DFT results

Formula	Case	Method	Remark	O 1s binding energy shift in the initial-state approximation, relative to the O mean in the pristine film [eV]	Initial-state oxygen 1s core-electron binding energy minus that of the same atom without the defect [eV]
amorphous InGaZnO4 of low density (4.75 g/cm³)	O atom (bonded to 2 In and 1 Ga; 3.02 Å from the defect) at interstitial H (charge -1; as H on metal; nearest metals Zn at 1.7 Å, In at 2.1 Å, Zn at 2.9 Å, In at 2.9 Å and Ga at 3.3 Å)	r²SCAN	not checked against measurements; a learned potential made the glass; usually not the lowest form at this charge; without the cell's charged background, about 0.2 eV higher per unit of positive charge; with the core hole its sign may differ	-0.13	-0.06